Relaxed structures from a DFT study of Nb on Al's site in Al8SbAs7 (F-43m)

They can include metastable forms and reference structures, such as a clean host or a free molecule. Learned potentials proposed many of the starting structures, and made any amorphous part.

A periodic cell (Al31As28NbSb4, charge +2), relaxed in r2SCAN with forces of up to 0.23 eV/Å left:
64
Lattice="0 11.485 0 -11.485 0 0 0 0 11.485" pbc="T T T"
Sb -11.382 0.105 0.067
Al -4.321 1.421 1.425
Al -1.504 4.37 1.376
Al -10.065 7.165 1.426
Al -7.117 9.982 1.376
Al -7.212 4.273 1.513
Al -4.245 7.241 1.476
Al -1.484 10.003 1.533
Nb -9.853 1.636 1.668
As -2.889 0.007 2.871
As -5.738 2.864 2.858
As -0.134 2.897 2.897
As -8.621 5.747 2.857
As -2.9 5.744 2.871
As -11.48 8.598 2.871
As -5.742 8.586 2.871
As -8.589 11.353 2.897
Al -1.518 7.237 4.245
Al -4.249 9.968 4.245
Al -7.221 1.512 4.26
Al -9.974 4.265 4.259
Al -4.329 4.308 4.314
Al -7.179 7.157 4.313
Al -1.508 1.385 4.381
Al -10.1 9.977 4.381
As -8.628 2.859 5.739
As -5.748 5.739 5.739
Sb -0.029 5.737 5.732
Sb -5.748 11.457 5.734
As -2.903 2.871 5.752
As -8.614 8.582 5.753
As -2.874 8.612 5.753
As -0.013 11.472 5.754
Al -10.064 1.423 7.163
Al -4.258 1.48 7.241
Al -1.516 4.248 7.232
Al -7.18 4.306 7.154
Al -10.007 7.227 7.24
Al -4.317 7.169 7.169
Al -7.238 9.97 7.233
Al -1.442 10.043 7.185
As -8.613 0.009 8.593
As -11.477 2.874 8.594
As -5.752 2.871 8.591
As -8.615 5.734 8.591
As -2.869 5.758 8.609
As -5.728 8.616 8.609
As -0.006 8.633 8.632
As -2.853 11.48 8.632
Al -7.12 1.386 9.997
Al -1.497 1.542 9.98
Al -4.252 4.248 9.955
Al -10.1 4.366 9.997
Al -7.238 7.233 9.956
Al -1.439 7.187 10.048
Al -9.945 9.99 9.98
Al -4.299 10.047 10.048
As -8.613 2.872 11.388
As -2.894 2.867 11.484
Sb -5.745 5.74 11.45
As -0.012 5.754 11.474
As -8.62 8.592 11.483
As -2.843 8.643 11.479
As -5.732 11.473 11.475

A periodic cell (Al31As28NbSb4, atomic moments summing to 1.4 μB), relaxed in r2SCAN with forces of up to 0.22 eV/Å left:
64
Lattice="0 11.485 0 -11.485 0 0 0 0 11.485" pbc="T T T"
Al -4.327 1.421 1.423
Al -1.48 4.334 1.418
Al -10.065 7.159 1.423
Al -7.152 10.006 1.418
Al -7.216 4.27 1.469
Al -4.237 7.248 1.487
Al -1.489 9.998 1.495
Nb -9.929 1.557 1.59
As -2.887 0.001 2.867
As -5.749 2.866 2.858
As -0.112 2.944 2.948
As -8.62 5.737 2.858
As -2.894 5.748 2.876
As -5.738 8.592 2.876
As -0.001 8.6 2.867
As -8.542 11.374 2.948
Al -1.503 7.233 4.249
Al -4.253 9.983 4.249
Al -1.485 1.421 4.341
Al -7.216 1.482 4.27
Al -10.003 4.27 4.27
Al -4.33 4.303 4.304
Al -7.183 7.156 4.305
Al -10.065 10.001 4.342
As -8.624 2.862 5.738
As -2.897 2.877 5.747
As -5.751 5.735 5.738
As -8.609 8.589 5.748
As -2.877 8.609 5.748
As -0.013 11.473 5.736
Sb -0.01 5.763 5.758
Sb -5.724 11.476 5.758
Al -10.065 1.421 7.164
Al -4.244 1.492 7.248
Al -7.183 4.303 7.162
Al -1.504 4.252 7.227
Al -9.994 7.242 7.248
Al -4.319 7.168 7.169
Al -7.234 9.983 7.227
Al -1.439 10.047 7.175
As -8.612 0 8.594
As -5.741 2.877 8.595
As -0.002 2.874 8.594
As -8.609 5.745 8.596
As -2.875 5.751 8.608
As -5.736 8.612 8.608
As -0.009 8.62 8.619
As -2.866 11.477 8.619
Al -7.157 1.425 10.011
Al -1.497 1.508 9.987
Al -10.061 4.328 10.011
Al -4.256 4.252 9.981
Al -7.234 7.23 9.981
Al -9.979 9.989 9.987
Al -1.437 7.176 10.05
Al -4.311 10.049 10.05
As -8.555 2.931 11.387
Sb -11.476 0.011 11.474
As -2.891 2.87 11.482
As -0.011 5.733 11.471
Sb -5.722 5.764 11.474
As -8.616 8.595 11.482
As -2.859 8.627 11.475
As -5.753 11.475 11.471

A periodic cell (Al31As28NbSb4, charge -2, atomic moments summing to 2.1 μB), relaxed in r2SCAN with forces of up to 0.26 eV/Å left:
64
Lattice="0 11.485 0 -11.485 0 0 0 0 11.485" pbc="T T T"
As -2.85 8.636 -0.001
Sb -11.319 0.165 0.132
Sb -5.802 5.685 0.083
Al -4.314 1.418 1.425
Al -1.477 4.304 1.443
Al -10.069 7.171 1.426
Al -7.182 10.009 1.443
Al -7.391 4.096 1.54
Al -4.253 7.233 1.472
Al -1.426 10.06 1.454
Nb -9.625 1.861 1.695
As -5.727 2.844 2.867
As -0.155 2.89 2.948
As -8.642 5.76 2.868
As -2.896 5.752 2.874
As -5.734 8.59 2.874
As -0.017 8.606 2.863
As -8.596 11.331 2.948
As -2.881 11.469 2.863
Al -7.323 1.501 4.178
Al -9.985 4.164 4.179
Al -1.495 1.424 4.342
Al -4.326 4.292 4.301
Al -7.194 7.16 4.301
Al -1.497 7.222 4.252
Al -10.062 9.991 4.341
Al -4.265 9.989 4.252
Sb -5.754 0.029 5.724
Sb -11.456 5.734 5.724
As -5.757 5.729 5.737
As -0.019 11.468 5.736
As -8.62 2.866 5.76
As -2.904 2.88 5.753
As -8.606 8.582 5.753
As -2.88 8.606 5.75
Al -10.064 1.423 7.164
Al -4.233 1.482 7.24
Al -7.193 4.293 7.183
Al -1.51 4.266 7.211
Al -4.324 7.162 7.174
Al -10.004 7.254 7.241
Al -7.221 9.975 7.212
Al -1.442 10.044 7.188
As -5.714 2.871 8.579
As -0.033 2.867 8.576
As -2.888 5.745 8.622
As -8.616 5.772 8.579
As -5.741 8.598 8.623
As -0.011 8.631 8.638
As -8.619 11.454 8.576
As -2.855 11.476 8.638
Al -7.147 1.4 9.953
Al -1.441 1.463 10.039
Al -10.086 4.339 9.953
Al -4.287 4.257 10.012
Al -7.23 7.199 10.012
Al -10.022 10.044 10.038
Al -1.446 7.175 10.059
Al -4.311 10.041 10.059
As -8.489 2.997 11.145
As -2.886 2.863 11.469
As -0.015 5.721 11.471
As -8.624 8.6 11.469
As -5.765 11.472 11.472

A periodic cell (Al31As28NbSb4, charge -4), relaxed in r2SCAN with forces of up to 0.14 eV/Å left:
64
Lattice="0 11.485 0 -11.485 0 0 0 0 11.485" pbc="T T T"
As -0.089 5.811 0.039
As -5.675 11.397 0.039
Sb -11.303 0.183 0.055
Sb -5.843 5.643 0.198
Nb -9.348 2.138 0.842
Al -4.281 1.427 1.432
Al -10.06 7.206 1.433
Al -1.395 10.091 1.41
Al -1.429 4.297 1.478
Al -4.246 7.24 1.486
Al -7.189 10.057 1.478
Al -7.498 3.988 1.826
As -8.648 0.114 2.7
As -11.372 2.838 2.7
As -2.82 0.016 2.857
As -2.875 5.764 2.894
As -5.723 8.611 2.894
As -11.47 8.666 2.857
As -5.634 2.837 2.958
As -8.649 5.853 2.957
Al -7.281 1.466 4.18
Al -1.343 1.517 4.215
Al -10.02 4.205 4.18
Al -1.469 7.257 4.24
Al -4.229 10.017 4.24
Al -9.969 10.143 4.216
Al -4.285 4.319 4.358
Al -7.168 7.201 4.358
As -11.478 0.009 5.684
Sb -5.749 0.01 5.741
As -8.609 2.877 5.729
As -2.839 2.868 5.721
Sb -11.476 5.737 5.741
As -8.618 8.646 5.722
As -2.883 8.604 5.745
As -5.779 5.707 5.788
Al -10.062 1.424 7.145
Al -1.429 10.057 7.139
Al -4.262 1.531 7.24
Al -1.536 4.265 7.239
Al -4.337 7.15 7.194
Al -9.956 7.224 7.241
Al -7.221 9.95 7.239
Al -7.219 4.267 7.292
As -0.092 2.816 8.547
As -8.67 11.394 8.547
As -0.043 8.589 8.577
As -2.898 11.444 8.577
As -5.831 2.722 8.681
As -8.764 5.654 8.682
As -2.943 5.712 8.662
As -5.775 8.543 8.663
Al -1.502 1.408 9.996
Al -4.391 4.194 10.031
Al -7.293 7.095 10.032
Al -1.479 7.178 10.045
Al -10.079 9.984 9.996
Al -4.308 10.007 10.045
Al -7.597 1.058 10.46
Al -10.424 3.893 10.456
As -7.989 3.494 10.882
As -2.868 2.873 11.467
As -8.614 8.618 11.467
As -2.845 8.641 11.482

A periodic cell (Al31As28NbSb4, charge -4, atomic moments summing to 1.2 μB), relaxed in r2SCAN with forces of up to 0.25 eV/Å left:
64
Lattice="0 11.485 0 -11.485 0 0 0 0 11.485" pbc="T T T"
As -11.479 5.727 0.025
As -2.846 8.639 0.018
As -5.759 11.479 0.014
Sb -11.291 0.192 0.124
Sb -5.875 5.626 0.149
Al -4.313 1.444 1.455
Al -1.478 4.306 1.471
Al -10.055 7.203 1.465
Al -4.275 7.211 1.469
Al -7.175 9.989 1.464
Al -1.413 10.091 1.456
Al -7.589 3.984 1.712
Nb -9.543 1.908 1.756
As -2.872 0.001 2.874
As -5.686 2.884 2.891
As -0.171 2.858 2.92
As -2.89 5.776 2.893
As -8.606 5.887 2.929
As -5.695 8.604 2.896
As -0.029 8.632 2.882
As -8.598 11.281 2.942
Al -9.615 3.802 3.818
Al -7.59 1.725 3.978
Al -4.305 4.31 4.331
Al -1.46 7.205 4.297
Al -4.266 10.031 4.284
Al -1.489 1.448 4.355
Al -7.164 7.223 4.357
Al -10.046 9.994 4.364
Sb -5.832 0.133 5.619
Sb -11.338 5.624 5.585
As 0.001 0.008 5.755
As -2.89 2.901 5.782
As -5.74 5.75 5.784
As -8.598 8.606 5.8
As -2.864 8.628 5.766
As -8.58 2.916 5.885
Al -10.043 1.456 7.194
Al -4.26 1.468 7.209
Al -1.459 4.335 7.178
Al -10.035 7.202 7.198
Al -4.3 7.188 7.207
Al -7.176 10.028 7.188
Al -1.428 10.059 7.208
Al -7.164 4.313 7.273
As -2.862 0.007 8.643
As -5.677 2.865 8.614
As -0.04 2.896 8.585
As -8.62 5.799 8.61
As -2.871 5.758 8.645
As -5.736 8.621 8.639
As 0.001 8.618 8.638
As -8.604 11.454 8.572
Al -7.147 1.394 9.958
Al -1.442 1.485 10.042
Al -10.069 4.331 9.977
Al -4.294 4.278 10.05
Al -7.217 7.198 10.041
Al -10.008 10.046 10.03
Al -1.429 7.179 10.085
Al -4.302 10.052 10.079
As -8.47 2.984 11.126
As -2.882 2.878 11.484
As -8.619 8.61 11.473

A periodic cell (Al31As28NbSb4, charge -4, atomic moments summing to 2 μB), relaxed in r2SCAN with forces of up to 0.26 eV/Å left:
64
Lattice="0 11.485 0 -11.485 0 0 0 0 11.485" pbc="T T T"
As -5.745 0.016 0.002
As -11.474 5.746 0.002
As -2.868 8.62 0.002
Sb -11.316 0.168 0.154
Sb -5.903 5.583 0.162
Al -4.282 1.445 1.441
Al -1.482 4.346 1.45
Al -10.043 7.208 1.442
Al -1.434 10.054 1.447
Al -4.295 7.19 1.454
Al -7.14 10.006 1.451
Al -7.606 3.882 1.763
Nb -9.623 1.851 1.857
As -5.63 2.881 2.899
As -0.244 2.922 2.933
As -2.884 5.798 2.882
As -8.603 5.864 2.897
As -5.687 8.603 2.882
As -0.018 8.621 2.872
As -8.558 11.237 2.945
As -2.866 11.471 2.872
Al -9.747 3.94 3.927
Al -7.512 1.703 3.966
Al -1.494 1.443 4.341
Al -4.269 4.321 4.327
Al -7.165 7.219 4.328
Al -1.455 7.212 4.285
Al -10.046 9.99 4.345
Al -4.266 10.026 4.282
Sb -5.832 0.113 5.642
Sb -11.354 5.645 5.628
As -11.48 0.008 5.732
As -8.577 2.905 5.84
As -2.889 2.89 5.787
As -5.726 5.761 5.754
As -8.599 8.596 5.789
As -2.853 8.629 5.761
Al -10.038 1.45 7.181
Al -4.266 1.473 7.218
Al -7.159 4.327 7.224
Al -1.466 4.303 7.194
Al -10.019 7.217 7.216
Al -4.297 7.192 7.195
Al -7.192 10.014 7.203
Al -1.422 10.069 7.189
As -2.846 0.013 8.633
As -5.689 2.886 8.597
As -0.018 2.892 8.589
As -8.601 5.798 8.596
As -2.866 5.76 8.634
As -11.477 8.642 8.63
As -5.728 8.62 8.639
As -8.597 11.47 8.591
Al -7.153 1.447 9.983
Al -10.045 4.341 9.979
Al -4.295 4.291 10.041
Al -7.199 7.19 10.044
Al -10.008 10.061 10.049
Al -1.424 1.481 10.051
Al -1.425 7.193 10.065
Al -4.296 10.065 10.068
As -8.589 2.906 11.214
As -2.866 2.893 11.469
As -8.594 8.623 11.469

A periodic cell (Al31As28NbSb4, charge -3, atomic moments summing to 1.7 μB), relaxed in r2SCAN with forces of up to 0.27 eV/Å left:
64
Lattice="0 11.485 0 -11.485 0 0 0 0 11.485" pbc="T T T"
As -2.869 8.617 0
Sb -11.329 0.156 0.118
Sb -5.895 5.593 0.15
Al -4.286 1.427 1.432
Al -1.485 4.315 1.439
Al -10.06 7.201 1.432
Al -4.296 7.191 1.45
Al -7.171 10.002 1.439
Al -1.435 10.051 1.449
Nb -9.618 1.869 1.758
Al -7.565 3.923 1.764
As -5.629 2.864 2.89
As -0.203 2.885 2.936
As -2.891 5.77 2.873
As -8.621 5.86 2.89
As -5.716 8.596 2.873
As -0.025 8.613 2.866
As -8.601 11.284 2.937
As -2.874 11.461 2.866
Al -7.496 1.694 3.982
Al -9.785 3.983 3.973
Al -1.507 1.428 4.349
Al -4.282 4.308 4.325
Al -7.177 7.205 4.326
Al -1.472 7.206 4.269
Al -10.058 9.979 4.349
Al -4.279 10.014 4.269
Sb -5.837 0.101 5.632
Sb -11.382 5.648 5.627
As -5.744 5.742 5.75
As -2.871 8.614 5.748
As -0.007 11.479 5.737
As -8.596 2.889 5.826
As -2.896 2.88 5.782
As -8.607 8.591 5.782
Al -10.051 1.436 7.174
Al -4.275 1.458 7.209
Al -7.176 4.31 7.216
Al -1.478 4.295 7.193
Al -10.029 7.21 7.207
Al -4.31 7.176 7.186
Al -7.193 10.006 7.195
Al -1.437 10.05 7.187
As -5.705 2.869 8.589
As -0.029 2.878 8.576
As -2.884 5.745 8.627
As -8.618 5.781 8.59
As -5.741 8.602 8.628
As -0.009 8.62 8.625
As -8.609 11.457 8.577
As -2.866 11.478 8.626
Al -7.154 1.413 9.961
Al -1.444 1.47 10.023
Al -10.074 4.332 9.962
Al -4.309 4.274 10.034
Al -7.213 7.178 10.034
Al -10.017 10.041 10.022
Al -1.444 7.176 10.059
Al -4.311 10.042 10.06
As -8.518 2.969 11.168
As -5.756 0 11.481
As -2.879 2.871 11.458
As -0.002 5.731 11.481
As -8.615 8.609 11.459

A periodic cell (Al31As28NbSb4, charge -1, atomic moments summing to 1.6 μB), relaxed in r2SCAN with forces of up to 0.25 eV/Å left:
64
Lattice="0 11.485 0 -11.485 0 0 0 0 11.485" pbc="T T T"
Sb -5.756 5.731 0.031
Sb -11.418 0.068 0.052
Al -4.316 1.425 1.423
Al -1.5 4.329 1.415
Al -10.061 7.17 1.423
Al -7.157 9.986 1.415
Al -7.29 4.196 1.504
Al -4.24 7.245 1.482
Al -1.472 10.014 1.479
Nb -9.841 1.645 1.693
As -5.729 2.861 2.858
As -8.625 5.758 2.857
As -2.893 5.755 2.877
As -5.731 8.593 2.877
As -0.01 8.599 2.861
As -2.887 11.477 2.861
As -0.153 2.965 2.96
As -8.521 11.332 2.96
Al -7.268 1.518 4.22
Al -9.968 4.218 4.22
Al -1.499 1.423 4.333
Al -4.321 4.295 4.298
Al -7.191 7.165 4.298
Al -1.499 7.23 4.252
Al -10.063 9.986 4.332
Al -4.256 9.988 4.252
Sb -5.743 0.023 5.733
Sb -11.464 5.743 5.732
As -5.755 5.732 5.733
As -2.878 8.608 5.745
As -0.015 11.471 5.729
As -8.619 2.867 5.76
As -2.897 2.876 5.752
As -8.61 8.589 5.752
Al -10.062 1.424 7.168
Al -7.189 4.297 7.179
Al -1.501 4.259 7.219
Al -4.32 7.166 7.169
Al -7.227 9.985 7.22
Al -1.444 10.042 7.177
Al -4.24 1.488 7.252
Al -9.998 7.246 7.251
As -5.73 2.878 8.595
As -0.014 2.871 8.588
As -8.608 5.756 8.595
As -2.877 5.751 8.608
As -5.735 8.609 8.608
As -0.01 8.629 8.626
As -8.616 11.472 8.587
As -2.857 11.476 8.626
Al -7.165 1.425 9.989
Al -1.474 1.486 10.004
Al -10.061 4.321 9.989
Al -4.264 4.259 9.989
Al -7.227 7.222 9.989
Al -1.439 7.176 10.048
Al -10 10.012 10.004
Al -4.31 10.047 10.048
As -8.558 2.928 11.337
As -2.89 2.865 11.465
As -0.009 5.728 11.47
As -8.621 8.596 11.465
As -2.858 8.628 11.471
As -5.759 11.477 11.47

A periodic cell (Al31As28NbSb4, charge +1, atomic moments summing to 0.7 μB), relaxed in r2SCAN with forces of up to 0.25 eV/Å left:
64
Lattice="0 11.485 0 -11.485 0 0 0 0 11.485" pbc="T T T"
As -2.891 2.873 0.004
As -8.613 8.596 0.004
Al -4.323 1.422 1.424
Al -1.479 4.344 1.403
Al -10.064 7.163 1.423
Al -7.142 10.007 1.403
Al -7.234 4.253 1.504
Al -4.245 7.241 1.489
Al -1.48 10.005 1.514
Nb -9.88 1.606 1.597
As -2.888 0.003 2.867
As -5.75 2.856 2.863
As -0.102 2.921 2.937
As -8.631 5.737 2.863
As -2.893 5.739 2.874
As -11.483 8.598 2.867
As -5.747 8.594 2.874
As -8.565 11.384 2.937
Al -1.512 7.235 4.246
Al -4.251 9.974 4.246
Al -7.215 1.491 4.283
Al -9.995 4.271 4.283
Al -4.333 4.304 4.307
Al -7.182 7.153 4.307
Al -1.494 1.404 4.353
Al -10.082 9.993 4.353
As -8.624 2.862 5.749
As -2.898 2.875 5.742
As -5.748 5.738 5.739
As -8.611 8.588 5.742
As -0.012 11.474 5.743
Sb -0.019 5.762 5.755
As -2.876 8.611 5.75
Sb -5.725 11.466 5.755
Al -10.065 1.421 7.167
Al -4.242 1.488 7.244
Al -7.18 4.306 7.162
Al -1.517 4.255 7.227
Al -9.998 7.245 7.244
Al -4.317 7.169 7.171
Al -7.231 9.969 7.227
Al -1.439 10.047 7.179
As -5.739 2.876 8.591
As -0.009 2.875 8.586
As -8.61 5.747 8.591
As -2.878 5.754 8.615
As -5.733 8.608 8.615
As -0.007 8.628 8.626
As -8.611 11.477 8.586
As -2.858 11.48 8.626
Al -7.127 1.39 9.984
Al -1.503 1.526 9.988
Al -4.256 4.249 9.979
Al -10.096 4.359 9.984
Al -7.237 7.23 9.979
Al -1.44 7.184 10.047
Al -9.96 9.983 9.988
Al -4.302 10.047 10.047
As -8.596 2.89 11.343
Sb -11.428 0.058 11.481
Sb -5.745 5.74 11.474
As -0.013 5.745 11.472
As -2.852 8.634 11.481
As -5.741 11.474 11.472

A periodic cell (Al31As28NbSb4, charge +2), relaxed in r2SCAN with forces of up to 0.13 eV/Å left:
64
Lattice="0 11.485 0 -11.485 0 0 0 0 11.485" pbc="T T T"
Sb -11.477 0.007 0.001
As -2.856 2.868 0.006
As -8.616 8.627 0.006
As -2.861 8.623 -0.001
Al -4.303 1.428 1.432
Al -1.415 4.307 1.423
Al -10.056 7.18 1.432
Al -7.177 10.069 1.423
Al -9.984 1.5 1.489
Al -7.234 4.25 1.479
Al -4.245 7.239 1.477
Al -1.48 10.004 1.487
As -2.871 5.738 2.843
As -5.746 8.613 2.842
As -2.854 0 2.871
As -5.741 2.869 2.857
As -0.001 2.872 2.864
As -8.615 5.743 2.857
As 0.001 8.629 2.872
As -8.612 11.483 2.865
Al -7.236 1.491 4.233
Al -9.993 4.248 4.232
Al -1.464 7.194 4.201
Al -4.29 10.02 4.201
Al -1.418 1.429 4.3
Al -4.262 4.267 4.257
Al -7.216 7.222 4.257
Al -10.055 10.066 4.3
Sb -5.737 0.009 5.739
As -8.621 2.863 5.731
As -2.868 2.857 5.727
Sb -11.475 5.747 5.739
As -5.771 5.713 5.682
As -8.627 8.615 5.726
As -0.005 11.479 5.734
As -2.898 8.586 5.789
Al -10.057 1.427 7.169
Al -4.245 1.494 7.23
Al -1.45 4.201 7.186
Al -7.218 4.266 7.203
Nb -4.353 7.131 7.202
Al -9.99 7.239 7.231
Al -7.282 10.032 7.187
Al -1.392 10.092 7.23
As -8.613 0.017 8.617
As -2.863 0.019 8.615
As -11.467 2.87 8.618
As -5.742 2.864 8.603
As -8.621 5.741 8.603
As -2.814 5.735 8.63
As -11.465 8.622 8.615
As -5.749 8.669 8.632
Al -1.475 1.499 9.998
Al -4.274 4.209 10.019
Al -7.276 7.21 10.019
Al -9.984 10.009 9.998
Al -7.174 1.44 10.055
Al -10.044 4.309 10.056
Al -1.378 7.227 10.094
Al -4.257 10.105 10.094
As -5.744 0.012 11.483
As -8.609 2.874 11.475
As -11.472 5.74 11.483
Sb -5.736 5.749 11.479

A periodic cell (Al31As28NbSb4, atomic moments summing to 1.4 μB), relaxed in r2SCAN with forces of up to 0.14 eV/Å left:
64
Lattice="0 11.485 0 -11.485 0 0 0 0 11.485" pbc="T T T"
As -5.746 0.017 0.008
As -2.861 2.86 0.012
As -11.468 5.738 0.008
As -8.624 8.623 0.012
Al -4.306 1.433 1.43
Al -1.428 4.31 1.428
Al -10.051 7.178 1.43
Al -7.174 10.056 1.428
Al -9.989 1.495 1.487
Al -7.235 4.248 1.485
Al -4.247 7.237 1.486
Al -1.488 9.995 1.486
As -2.86 0.018 2.854
As -5.74 2.863 2.855
As 0.001 2.873 2.864
As -8.62 5.744 2.855
As -2.864 5.741 2.86
As -11.466 8.624 2.854
As -5.743 8.62 2.86
As -8.611 11.484 2.864
Al -7.235 1.492 4.243
Al -9.991 4.25 4.244
Al -1.468 7.239 4.22
Al -4.245 10.016 4.219
Al -1.426 1.433 4.302
Al -4.303 4.29 4.283
Al -7.193 7.181 4.283
Al -10.051 10.058 4.303
As -11.47 0.014 5.728
Sb -5.741 0.003 5.734
As -8.62 2.864 5.735
As -2.868 2.865 5.729
Sb -11.481 5.744 5.734
As -5.794 5.689 5.679
As -8.618 8.616 5.729
As -2.816 8.668 5.687
Al -10.05 1.434 7.165
Al -4.247 1.49 7.231
Al -1.467 4.221 7.223
Al -7.195 4.289 7.169
Al -9.993 7.237 7.231
Nb -4.313 7.17 7.19
Al -7.262 10.017 7.223
Al -1.406 10.078 7.165
As -8.624 0.021 8.614
As -2.862 0 8.609
As -11.463 2.86 8.614
As -5.745 2.868 8.608
As -8.616 5.739 8.609
As -11.483 8.622 8.609
As -2.805 5.684 8.671
As -5.8 8.679 8.671
Al -7.173 1.436 10.05
Al -1.487 1.492 9.99
Al -4.249 4.221 10.014
Al -10.048 4.311 10.05
Al -7.264 7.235 10.014
Al -9.992 9.997 9.99
Al -1.403 7.179 10.073
Al -4.305 10.081 10.074
Sb -11.482 0.002 11.483
As -8.611 2.872 11.474
Sb -5.742 5.742 11.483
As -2.865 8.618 11.476

A periodic cell (Al31As28NbSb4, charge -2, atomic moments summing to 1.6 μB), relaxed in r2SCAN with forces of up to 0.11 eV/Å left:
64
Lattice="0 11.485 0 -11.485 0 0 0 0 11.485" pbc="T T T"
As -5.745 0.008 0.014
As -2.862 2.869 0.011
As -11.476 5.739 0.014
As -8.615 8.622 0.011
Sb -0.002 11.482 -0.001
Al -4.3 1.451 1.427
Al -1.445 4.3 1.445
Al -10.033 7.183 1.427
Al -7.184 10.039 1.445
Al -9.987 1.497 1.5
Al -7.241 4.243 1.502
Al -4.245 7.239 1.495
Al -1.504 9.98 1.498
As -2.862 0.042 2.837
As -11.442 8.622 2.837
As -5.737 2.861 2.863
As -0.007 2.87 2.869
As -8.623 5.747 2.863
As -2.871 5.737 2.871
As -5.747 8.613 2.872
As -8.614 11.477 2.869
Al -7.246 1.492 4.242
Al -9.991 4.238 4.242
Al -1.456 7.249 4.192
Al -4.235 10.027 4.191
Al -1.438 1.434 4.309
Al -4.328 4.3 4.31
Al -7.184 7.156 4.31
Al -10.05 10.045 4.31
As -2.714 8.77 5.585
As -11.463 0.021 5.743
As -8.627 2.857 5.731
As -2.872 2.868 5.731
As -5.793 5.691 5.743
Sb -0.008 5.739 5.736
As -8.616 8.612 5.73
Sb -5.745 11.475 5.736
Nb -4.215 7.269 7.083
Al -10.042 1.442 7.173
Al -4.247 1.494 7.241
Al -7.201 4.283 7.176
Al -9.99 7.237 7.241
Al -1.412 10.072 7.184
Al -1.502 4.229 7.265
Al -7.255 9.982 7.265
As -8.624 0.022 8.618
As -11.462 2.86 8.619
As -5.753 2.865 8.611
As -8.619 5.731 8.612
As -0.003 8.616 8.613
As -2.868 11.481 8.613
As -2.856 5.71 8.654
As -5.774 8.628 8.654
Al -1.505 1.5 9.985
Al -4.237 4.224 9.989
Al -7.26 7.247 9.988
Al -1.438 7.159 10.047
Al -9.984 9.979 9.985
Al -4.325 10.046 10.047
Al -7.179 1.433 10.052
Al -10.051 4.304 10.053
As -8.613 2.87 11.478
Sb -5.747 5.738 11.48
As -2.87 8.614 11.471

A periodic cell (Al31As28NbSb4, charge -2, atomic moments summing to 2 μB), relaxed in r2SCAN with forces of up to 0.10 eV/Å left:
64
Lattice="0 11.485 0 -11.485 0 0 0 0 11.485" pbc="T T T"
As -5.742 0.02 0.007
As -2.861 2.849 0.019
As -11.464 5.742 0.007
As -8.635 8.622 0.018
Al -4.301 1.441 1.437
Al -1.433 4.299 1.427
Al -10.043 7.182 1.437
Al -7.185 10.051 1.427
Al -9.989 1.494 1.493
Al -7.243 4.241 1.503
Al -4.244 7.24 1.485
Al -1.502 9.982 1.505
As -2.861 0.039 2.847
As -2.864 5.733 2.85
As -11.446 8.622 2.847
As -5.751 8.62 2.85
As -5.738 2.861 2.866
As -0.001 2.872 2.867
As -8.623 5.745 2.866
As -8.612 11.482 2.868
Al -1.476 7.254 4.188
Al -4.229 10.008 4.188
Al -1.435 1.438 4.311
Al -7.242 1.493 4.251
Al -9.991 4.243 4.25
Al -4.324 4.315 4.298
Al -7.168 7.16 4.298
Al -10.047 10.049 4.311
As -2.763 8.721 5.599
As -11.473 0.011 5.741
As -8.617 2.867 5.742
As -2.87 2.878 5.728
As -5.765 5.719 5.707
Sb -0.013 5.745 5.734
As -8.605 8.614 5.728
Sb -5.74 11.47 5.734
Al -10.046 1.438 7.164
Al -4.246 1.497 7.233
Al -7.167 4.317 7.159
Al -9.986 7.238 7.233
Nb -4.23 7.254 7.177
Al -1.439 10.045 7.16
Al -1.496 4.236 7.262
Al -7.247 9.988 7.262
As -8.627 0.022 8.613
As -11.462 2.857 8.613
As -5.75 2.874 8.605
As -8.61 5.734 8.605
As -0.008 8.612 8.604
As -2.872 11.476 8.604
As -2.84 5.678 8.696
As -5.805 8.643 8.697
Al -7.177 1.437 10.043
Al -1.504 1.492 9.979
Al -4.24 4.213 10.01
Al -10.046 4.307 10.043
Al -7.271 7.244 10.01
Al -9.992 9.98 9.979
Al -1.433 7.162 10.052
Al -4.322 10.051 10.052
As -8.613 2.871 11.472
Sb -5.75 5.734 11.48
As -2.865 8.619 11.474
Sb -0.003 11.481 11.48

A periodic cell (Al31As28NbSb4, charge -1, atomic moments summing to 1.8 μB), relaxed in r2SCAN with forces of up to 0.11 eV/Å left:
64
Lattice="0 11.485 0 -11.485 0 0 0 0 11.485" pbc="T T T"
As -5.743 0.008 0.016
As -2.865 2.859 0.02
As -11.476 5.741 0.016
As -8.625 8.619 0.02
Al -4.306 1.436 1.432
Al -1.438 4.307 1.438
Al -10.048 7.178 1.432
Al -7.176 10.046 1.438
Al -9.99 1.494 1.488
Al -7.226 4.257 1.482
Al -4.25 7.234 1.483
Al -1.491 9.992 1.484
As -2.859 0.024 2.849
As -11.46 8.625 2.848
As -5.74 2.865 2.856
As -0.004 2.869 2.867
As -8.619 5.743 2.856
As -2.871 5.742 2.872
As -5.742 8.613 2.872
As -8.614 11.48 2.867
Al -7.238 1.491 4.244
Al -9.993 4.246 4.245
Al -1.461 7.246 4.217
Al -4.238 10.023 4.217
Al -1.429 1.431 4.31
Al -4.327 4.301 4.304
Al -7.183 7.157 4.304
Al -10.053 10.054 4.309
As -2.749 8.735 5.641
As -11.463 0.02 5.736
As -8.631 2.853 5.732
As -2.866 2.872 5.732
As -5.811 5.673 5.723
Sb -0.001 5.74 5.734
As -8.612 8.618 5.732
Sb -5.744 11.484 5.734
Nb -4.266 7.218 7.117
Al -10.05 1.434 7.166
Al -4.25 1.492 7.23
Al -1.477 4.234 7.247
Al -7.199 4.285 7.174
Al -9.991 7.234 7.23
Al -7.25 10.007 7.247
Al -1.401 10.083 7.17
As -8.624 0.022 8.617
As -2.867 0.001 8.611
As -11.463 2.86 8.617
As -5.75 2.866 8.611
As -8.618 5.734 8.611
As -11.483 8.617 8.611
As -2.835 5.692 8.654
As -5.792 8.649 8.654
Al -1.494 1.495 9.992
Al -4.237 4.224 9.994
Al -7.26 7.246 9.994
Al -9.989 9.99 9.993
Al -7.169 1.429 10.055
Al -10.054 4.314 10.055
Al -1.422 7.158 10.051
Al -4.326 10.062 10.051
Sb -11.482 0.002 11.482
As -8.609 2.875 11.477
Sb -5.74 5.744 11.464
As -2.867 8.616 11.469
